With SevenNet-l3i5 (machine-learned potential), we obtain for Na6H2Cl3F (Cm) a formation energy of -1.4 eV atom⁻¹.
Calculations on In5NAs3Sb (Cm) with PBEsol yield an electronic DOS in a window of about ±0.4 eV centered on the Fermi energy of 0.107 states/eV per atom.
With HSE06, we obtain for the (10-10) Ni3CoFe2 surface (P-3m1) (6.4 Å thin film) (remark: doubtful: the cells may be in different spin or electronic states, so their differences needn't come from the stated change) an electronic DOS in a window of about ±0.2 eV centered on the Fermi energy of 0.279 states/eV per atom, a spin polarization near the Fermi level of -16.61 % and a largest local spin magnetic moment μ_spin of 3.309 μB.
Calculations on VTa2O6 (P-31m) with WC yield a largest local spin magnetic moment μ_spin of 2.377 μB.
With optB88-vdW, we obtain for Hg3Zn2Se2Te3 (Cm) (remark: doubtful: it includes the strain energy of another functional's geometry) a formation energy of -0.3 eV atom⁻¹.
With r2SCAN, we obtain for Sc4SiTe3 (P2/c) an a of 7.145 Å, a lattice parameter b of 8.233 Å and a c-axis lattice parameter of 7.040 Å.
Calculations on a sheet of MgMoF6 (C2/m) (1 layer) with r2SCAN+D3(BJ) yield a magnetic moment per atom of 0.2 μB/atom.
Calculations on the neutral V_Ti defect (next to 5 Al, 7 Cu and 4 Ti) in AlCuTi (Amm2) (36-atom simulation cell) with PBEsol yield an electronic DOS in a window of about ±0.4 eV centered on the Fermi energy of 0.844 states/eV per atom, a spin polarization near the Fermi level of -2.88 %, a net spin magnetic moment per cell of 7.412 μB and a largest local spin magnetic moment μ_spin of 0.838 μB.
Calculations on AlInCu2O4 (Pmma) with DSH yield a computed widest gap in the density of states around E_F of 3.133 eV and a computed energy gap between occupied and unoccupied states of 3.133 eV.
Calculations on a two-dimensional crystal of Bi2Se2Te (R3m) (2-layer stack) with HSE06+D3 (remark: doubtful) yield a valence band maximum below the vacuum level of 5.3 eV.
With PBEsol+U, we obtain for the Cr_Al defect in chalcopyrite AlCuS2 (1 out of 10) a net spin magnetic moment per cell of 3 μB and a largest local spin magnetic moment μ_spin of 3.339 μB.
With PBEsol+DMFT, we obtain for AgRh2Sc3 (P4/mmm) a largest long-lived d-shell local moment in the paramagnetic state of 0.000 μB, a largest instantaneous d-electron local moment of 1.190 μB and a quasiparticle mass enhancement factor m*/m_b of 1.028.
With r2SCAN, we obtain for the neutral Mg_Cd defect (site 2 of 5) in Cd5Mg3S8 (R3m) (48-atom cell, μ_i = μ_i(pure element)) a formation energy of -1.7 eV.
Calculations on the S_I defect in BaH4O2I2 (C2/c) (1 out of 8) with HSE06 (remark: doubtful: a label or description may not fit the structure that was computed) yield a ⟨d⟩ from the doped site to its 2 NNs of 2.677 Å.
With PBEsol, we obtain for the neutral V_Al defect (next to 8 Al, 2 Cu and 2 Ti) in Al9CuAgTi (P4mm) (24-atom simulation cell) an electronic DOS in a window of about ±0.4 eV centered on the Fermi energy of 0.470 states/eV per atom.
With PBEsol, we obtain for InCu3Au4 (Fmmm) an electronic DOS in a window of about ±0.4 eV centered on the Fermi energy of 0.316 states/eV per atom.